Computed values

compound & symmetry & system & method & remark & result & experiment \\
\hline
orthorhombic AsCaNaO$_{4}$ & Pnma, No. 62 & - & HSE06 & - & calculated band gap 5.71 eV & - \\
cubic Al$_{5}$Cu$_{24}$ & I-43m, No. 217 & - & r2SCAN & - & bulk modulus 152 GPa & - \\
triclinic Rb$_{2}$SeTe$_{2}$Ti & P-1, No. 2 & - & r2SCAN+rVV10 & - & elongation of the equilibrium shape 1.24; flatness of the equilibrium shape 1.171; share of the equilibrium shape on its main form of face 21 %; mean surface energy of the equilibrium shape 0.22 J/m²; formation energy of a 5 nm particle -1.137 eV per atom; sphericity of the equilibrium shape 0.90 & - \\
Al48Ge11O94(CO2) & C2/m & - & HSE06 & - & calculated band gap with spin-orbit coupling 5.53 eV & - \\
ScPdGa & Pnma & neutral Ga vacancy, Ga-rich & r2SCAN & - & defect formation energy 2.09 eV & - \\
monoclinic B$_{8}$BiFe$_{6}$O$_{24}$Y & P2, No. 3 & - & r2SCAN+U & - & net moment 0.00 μB per atom & - \\
FeTi16Sn3O40 & P1 & - & HSEsol & the magnetic order is undecided & net moment 0.07 μB per atom & - \\
monoclinic P$_{5}$Y & P2$_{1}$/m, No. 11 & - & r2SCAN & - & volume 20.5 Å³ per atom & - \\
LuRu & Pm-3m & - & r2SCAN & - & shear modulus 57 GPa; Young's modulus 149 GPa & - \\
rhombohedral As$_{12}$Sn$_{3}$Sr$_{14}$ & R3, No. 146 & gap: HSE06, wavelength: 589, thickness: 500 & an independent-particle absorption spectrum (r2SCAN, shifted to HSE06's gap) & - & calculated height of the onset of absorption above the band gap 0.05 eV; refractive index at 589 nm 3.91; birefringence at 589 nm 0.721 & - \\
CuPN2 & I-42d & - & HSE06+D3 & - & energy of formation -0.34 eV per atom & - \\
orthorhombic Ba$_{2}$Ir$_{2}$O$_{7}$ & Imm2, No. 44 & - & r2SCAN & the magnetic order is undecided & largest atomic moment 0.43 μB; magnetisation 0.00 T; size of the spin polarisation at Fermi level 0.00 % & - \\
cubic In$_{3}$S$_{3}$Te & I-43m, No. 217 & (100) surface & RPBE & - & adsorption energy of H by RPBE 0.48 eV; adsorption energy of OH by RPBE 0.33 eV; adsorption energy of H less that of OH by RPBE 0.14 eV & - \\
La16MnPd31B32C16 & I-42m & - & r2SCAN & the magnetic order is undecided & largest atomic moment 2.69 μB; magnetisation 0.02 T; size of the spin polarisation at Fermi level 4 % & - \\
orthorhombic GeNiPt$_{2}$ & Fmmm, No. 69 & (111) surface & the study of adsorption in the RPA (on RPBE's orbitals and structures) & - & energy of CO on one atom less that at its best other site, in the RPA -0.14 eV & - \\
orthorhombic Hg$_{2}$Na$_{5}$ & Ibam, No. 72 & - & r2SCAN & - & volume 28.7 Å³ per atom & - \\
C15 Co$_{2}$Zr & Fd-3m, No. 227 & (331) surface & r2SCAN & - & work function 3.91 eV & - \\
Cu2B2SeS3 & C2 & - & r2SCAN+rVV10 & - & bulk modulus 120 GPa & - \\
orthorhombic AsGaSe$_{3}$ & Cmc2$_{1}$, No. 36 & - & r2SCAN+rVV10 & - & volume 24.6 Å³ per atom & - \\
monoclinic Ag$_{2}$GeHgSSe$_{3}$ & Cm, No. 8 & (010) surface & r2SCAN & - & adsorption energy of whole H2 in r2SCAN -0.05 eV & - \\
cubic Na$_{3}$SbTe$_{3}$ & P2$_{1}$3, No. 198 & - & r2SCAN+rVV10 & - & bulk modulus 18 GPa & - \\
trigonal Al$_{2}$Mg$_{2}$SSe$_{4}$ & P-3m1, No. 164 & - & a fit to the RPA's screening (on r2SCAN's bands) & - & inverse range of the screening 1.21 Å⁻¹ & - \\
monoclinic BaO$_{3}$Si & C2/c, No. 15 & - & DD-r2SCANH with spin-orbit coupling & - & excess of the least direct gap over the band gap by DD-r2SCANH 0.02 eV & - \\
orthorhombic AsHf$_{2}$Zr & Cmcm, No. 63 & - & r2SCAN & - & shear modulus 65 GPa; Young's modulus 167 GPa & - \\
alpha-P$_{2}$Zn$_{3}$ & - & - & r2SCAN+rVV10 & - & shear modulus 39 GPa; Young's modulus 101 GPa & Young's modulus = 76.4 GPa (polycrystal, ultrasonic wave velocities) \\
rhombohedral Li$_{7}$NbO$_{6}$ & R3, No. 146 & - & r2SCAN & - & density 3.08 g/cm³; energy above competing phases 39 meV/atom; cohesive energy 4.79 eV/atom & - \\
tetragonal Ba$_{3}$Mn$_{2}$S$_{6}$ & I4/mmm, No. 139 & - & r2SCAN & the magnetic order is undecided & net moment 0.75 μB per atom & - \\
cubic HfO$_{7}$V$_{2}$ & Pa-3, No. 205 & - & r2SCAN+U & - & density 3.73 g/cm³; energy above competing phases -39 meV/atom & - \\
monoclinic Co$_{3}$Re$_{7}$ & P2$_{1}$, No. 4 & - & r2SCAN & the magnetic order is undecided & largest atomic moment 1.09 μB; magnetisation 0.23 T; size of the spin polarisation at Fermi level 10 %; lead of parallel spins over the best other order 3 meV per magnetic atom & - \\
Sc2Te & C2/m & (203) surface & r2SCAN+rVV10 & - & work function 3.24 eV & - \\
cubic NiOs$_{2}$U & Fm-3m, No. 225 & - & r2SCAN & - & net moment 0.00 μB per atom & - \\
monoclinic Co$_{4}$Fe$_{5}$Ge & C2/m, No. 12 & dilute Y solute & r2SCAN & - & heat of solution of Y 1.88 eV; heat of solution of Y at saturation 4.01 eV; change of volume by one atom of Y 13.6 Å³ & - \\